DFT results

## YMnAl [R-3m, rhombohedral]
DFT-r2SCAN results
formation energy: -0.34 eV per atom

## Sr2FeO4 [I4/mmm, tetragonal]
r2SCAN+rVV10 results
density: 5.43 g/cm³
energy above competing phases: -20 meV/atom
cohesive energy: 5.48 eV/atom
states at Fermi level: 0.11 per eV per atom

## Fe5O6F2 [Imm2, orthorhombic]
DFT-r2SCAN results
remark: the magnetic order is undecided
largest atomic moment: 3.81 μB
magnetisation: 1.10 T
lead of parallel spins over the best other order: -179 meV per magnetic atom

## Y5Ni2Sb [I4/mcm, tetragonal]
DFT-r2SCAN results
volume: 24.4 Å³ per atom

## Cu2GaAlS4 [I-4, tetragonal]
r2SCANh results
magnetic moment: 0.00 μB per atom

## CrSbO4 [I4_1md, tetragonal]
DFT-PBE results
largest atomic moment: 2.30 μB
magnetisation: 0.00 T
size of the spin polarisation at Fermi level: 0.0 %
lead of parallel spins over the best other order: -24 meV per magnetic atom

## Li13Pd3 [P4/mmm, tetragonal]
the RPA on formation and cohesion (on PBEsol's orbitals) results
formation energy by the RPA: -0.20 eV per atom
cohesive energy by the RPA: 2.06 eV per atom

## NaRe3O2N4 [C2/c, monoclinic]
DFT-r2SCAN results
magnetic moment: 0.00 μB per atom